DFT results

- TiO2 (titanium dioxide) (space group C2), (11-1)-oriented surface: DFT (r2SCAN) (remark: perhaps lowered by a distortion) surface energy per unit area 1.05 J/m²; vs experimental value: TiO2 (rutile, P42/mnm): mean surface energy = 2.2 J/m² (surface enthalpy)
- InLiTe4Zn2(110) slab (space group I-4): DFT (r2SCAN) (remark: may be polar) surface energy per unit area 0.38 J/m²
- Fe4LuP2(221) slab (space group P42/mnm): DFT (r2SCAN) surface energy per unit area 1.68 J/m²
- GeO2 (germania) (space group P21/c), (111)-oriented surface: DFT (r2SCAN) surface energy per unit area 1.29 J/m²
- PdSiV(100) slab (space group Pnma): DFT (r2SCAN) surface energy per unit area 2.10 J/m²
- Ca2O4Ti(111) slab (space group Pbam): DFT (r2SCAN) surface energy per unit area 0.89 J/m²
- tetragonal hafnia(001) slab: DFT (r2SCAN) surface energy per unit area 1.42 J/m²
- BBeCo2(11-20) slab (space group P-6m2): DFT (r2SCAN) surface energy per unit area 1.97 J/m²
- HfNbMn3Al (space group P63mc), (20-23) surface: DFT (r2SCAN) surface energy per unit area 2.35 J/m²
- NbRb3Te4(100) slab (space group I-43m): r2SCAN+rVV10 surface energy per unit area 0.25 J/m²
- RhV(112) slab (space group I41/amd): DFT (r2SCAN) surface energy per unit area 2.24 J/m²
- OTa3(10-11) slab (space group R-3c): DFT (r2SCAN) surface energy per unit area 2.31 J/m²
- AgO6ScTe2(10-13) slab (space group P-3m1): DFT (r2SCAN) (remark: may be polar) surface energy per unit area 0.36 J/m²
- ZnAl2S4 (zinc thioaluminate) (space group Fd-3m), (100)-oriented surface: DFT (r2SCAN) surface energy per unit area 0.65 J/m²
- V2O5 (vanadium(V) oxide) (space group C2/m), (201)-oriented surface: DFT (r2SCAN) surface energy per unit area 0.16 J/m²
- Te3V(010) slab (space group Cmcm): r2SCAN+rVV10 surface energy per unit area 0.23 J/m²